AuBr2Rb3 (I4/mmm), point defect Cs_{Rb} (next to 4 Au and 2 Br), 1/15 substitution
functional: PET-MAD-S 1.6+D3(BJ) (machine-learned potential)
ΔE_sub: -0.11 eV

PdZn7 (Fm-3m), point defect Li_{Pd}, 1/4 substitution
functional: MACE-MPA-0 (machine-learned potential)
ΔE_sub: 0.72 eV

pentatantalum trisilicide (Fmmm), point defect Bi_{Si} (9-fold site), 1/12 substitution
functional: r2SCAN+rVV10
ΔE_sub: 5.22 eV

CsCl-type RuTi, point defect Y_{Ru}, 1/16 substitution
functional: HSE06
ΔE_sub: 5.69 eV

niobium hemicarbide (Pnma), point defect Ta_{Nb} (site 2 of 2), 1/16 substitution
functional: OFR2
remark: doubtful: it includes the strain energy of another functional's geometry
ΔE_sub: -0.07 eV

Al4Co2CuRu (P4/mmm), point defect Au_{Co} (site 1 of 2), 1/8 substitution
functional: OFR2
remark: doubtful: it includes the strain energy of another functional's geometry
ΔE_sub: 0.70 eV

Al5Co4Rh (P4/mmm), point defect Cu_{Rh}, 1/4 substitution
functional: PET-OMat-S (machine-learned potential)
ΔE_sub: 1.74 eV

ζ′-Au5Sn, point defect Bi_{Sn}, 1/4 substitution
functional: HSE06
ΔE_sub: 0.57 eV